Simulation summary

PET-OMat-S (machine-learned potential) gives AlB2-type ScB₂ a lowest q = 0 optical phonon frequency ν_opt (minus sign if imaginary) of 413.4 cm⁻¹.